[DFT-HSE06] sinoite (disilicon dinitride oxide), complex of fluorine substituting for oxygen and the silicon vacancy, charge -1, spin 1, about C1 symmetry, nucleus: O with 2 Si at 1.62 to 1.63 Å, 5.27 Å from the atom with the most spin: ¹⁷O hyperfine coupling (A_xx + A_yy + A_zz)/3 = -1.82 MHz, anisotropic ¹⁷O hyperfine coupling constant b (A∥ = a + 2b) = -1.16 MHz, ¹⁷O nuclear quadrupole coupling e²Qq/h = -5.32 MHz, EFG asymmetry parameter η = 0.09, atomic spin population (Voronoi partitioning) = 0.011 electrons, N_s↑ − N_s↓ in the atom's PAW sphere = 0.001 electrons